{"compound": "Zn6S2Se3Te", "space_group": "#156", "method": "DFT-PBEsol", "Debye temperature ΘD from the average sound velocity [K]": 283.1}
{"compound": "trigonal selenium", "system": "pressure: 1 GPa", "method": "PBE+D3(BJ)", "relative volume variation [%]": -3.696}
{"compound": "ordered SrSe0.25S0.75", "space_group": "#221", "method": "WC", "volume [A^3/atom]": 28}
{"compound": "NiCoGe2", "space_group": "#26", "system": "[010] axis strained uniaxially by +1%", "method": "DFT-PBE", "DOS near EF (about ±0.2 eV) [states/eV per atom]": 0.342}